Simulation summary

With PW91, we obtain for the (110) surface of Ti2CN (P4/mmm) (10.7 Å film) an E<sub>vac</sub> − E<sub>F</sub> of 3.41 eV.

Calculations on orthorhombic BaCaTiRuO<sub>6</sub> (Pmmm, No. 47) with LDA yield a mean atomic volume of 11.6 A^3/atom.

With r²SCAN, we obtain for a neutral P vacancy defect in tetragonal CaPd<sub>2</sub>P<sub>2</sub> (I4/mmm, No. 139) (cell size N<sub>atoms</sub> = 25) an electronic DOS in a window of about ±0.4 eV centered on the Fermi energy of 0.393 states/eV per atom.

With GGA-PBE, we obtain for orthorhombic PtPd<sub>3</sub>Ge<sub>4</sub> (Cmc2<sub>1</sub>, No. 36) (remark: doubtful: it includes the strain energy of another functional's geometry) a ΔH<sub>f</sub> of -0.45 eV/atom.

Calculations on rock-salt HfN (Fm-3m) with GGA-PBE (remark: doubtful: it includes the strain energy of another functional's geometry) yield a ΔH<sub>f</sub> of -1.66 eV/atom. As measured, it has a formation enthalpy of -368.84 kJ/mol (298 K).

Calculations on the (11-20) facet of hexagonal LiCuS (P6<sub>3</sub>/mmc, No. 194) (t<sub>film</sub> = 7.8 Å) with B3LYP yield an electron affinity χ of 2.52 eV.

With GGA-PBE, we obtain for substitutional Ga on the Si site (site 2 of 2) in rhombohedral MgZnSi<sub>2</sub>O<sub>6</sub> (R3, No. 146) (with 25% gallium) a total magnetic moment per cell of 0.998 μB and a largest local spin magnetic moment μ<sub>spin</sub> of 0.125 μB.

Calculations on orthorhombic WMoGeSi<sub>3</sub> (Amm2, No. 38) with GGA-PBEsol yield a unit-cell parameter a of 4.556 Å, a b lattice parameter of 4.562 Å, a cell parameter along the c axis of 7.911 Å, a crystal density of 8.821 g/cc, an average nearest-neighbor distance of 2.603 Å and a min. internuclear distance of 2.584 Å.

With WC, we obtain for the (111) facet of AuCu3-type LuGa<sub>3</sub> (t<sub>film</sub> = 12.2 Å) (remark: doubtful: it includes the strain energy of another functional's geometry) a surface formation energy of 1.10 J/m^2.

Calculations on substitutional B on the Si site (next to 3 Ge and 1 Si) in rhombohedral SiGe (R3m, No. 160) (+2.4% equibiaxial strain in (0001) ∥ cubic {111}, replacing 1 in every 16) with GGA-PBEsol yield a calculated HOMO-LUMO energy gap ΔE<sub>HL</sub> of 0.000 eV.

Calculations on the (001) facet of rutile-type zirconia (P4<sub>2</sub>/mnm, No. 136) (t<sub>film</sub> = 4.8 Å) with GGA-PBEsol yield an electron affinity χ of 2.16 eV. Experiment gives ZrO2 (phase not stated) an electron affinity of 2.5 eV.

Calculations on a neutral Se vacancy in a sheet of GaSe (32-atom cell) with GGA-PBEsol yield a geometric thickness (center to center of the outermost atoms) of 3.514 Å, an average nearest-neighbor outward relaxation at the defect site of -0.191 Å and a largest displacement of a host atom of 0.437 Å.

With HSE, we obtain for the (110) facet of germanium (18.3 Å thick hydrogen-passivated film) a calculated band-gap energy of 0.93 eV.

Calculations on the (11-20) facet of rhombohedral Ti<sub>2</sub>CO (R-3m, No. 166) (t<sub>film</sub> = 9.0 Å) with RPBE yield an electronic DOS in a window of about ±0.2 eV centered on the Fermi energy of 0.354 states/eV per atom.

Calculations on monoclinic Al2GaInO6 (Cm) with MACE-MPA-0+D3(BJ) (machine-learned potential) yield an isotropic shear modulus μ (Hill approximation) of 71.74 GPa, a Young's modulus (Voigt–Reuss–Hill average) of 186.6 GPa, a Poisson's ratio (Hill) of 0.301, a longitudinal wave velocity of the polycrystalline aggregate of 7.043 km/s, a polycrystalline shear wave velocity of 3.760 km/s and a Debye temperature (elastic) of 563.2 K.

Calculations on the (001) facet of monoclinic PdNi<sub>4</sub> (C2/m, No. 12) (t<sub>film</sub> = 10.6 Å) with r²SCAN yield an E<sub>vac</sub> − E<sub>F</sub> of 4.43 eV.